Calculated properties

| Formula | Case | Theory | Remark | Computed change in the band gap on doping (between the host-like band edges) [eV] |
|---|---|---|---|---|
| heavily doped BAs (F-43m) with 1.56% substitution of B by Zn ([Zn] = 5.7×10²⁰ cm⁻³) | neutral dopants on a regular lattice, r2SCAN cell of the dopant-free crystal, SOC off | HSE06 on r²SCAN geometries | this method missed its lab check | -0.163 |